Simulation summary

RuTa2 (P-3m1) by DFT-r2SCAN → mean density of states in a window of roughly ±0.2 eV centred on EF 0.353 states/eV per atom, Drude plasma energy ħω_p averaged over directions 4.596 eV, basal-plane Drude plasma energy ħω_p 4.462 eV, bare c-axis plasma frequency ωp,c 4.853 eV, orientation-averaged ρλ product 15.08 10⁻¹⁶ Ω m², ρ0λ within the basal plane 16.28 10⁻¹⁶ Ω m²
Te2Zr (R-3m) by r2SCAN+D3(BJ) → mean density of states in a window of roughly ±0.2 eV centred on EF 0.254 states/eV per atom
C16 Zr2Ni (I4/mcm) by WC → mean density of states in a window of roughly ±0.4 eV centred on EF 1.166 states/eV per atom
RbBC (P63/mmc) by DFT-PBEsol → lowest zone-centre optic mode frequency (negative when imaginary) 65.74 cm^-1, R(589 nm) 25.56 %, refractive index at 589 nm 2.190, optical extinction coefficient at a wavelength of 589 nm 1.262, refractive index at 193 nm 1.986, optical extinction coefficient at a wavelength of 193 nm 0.834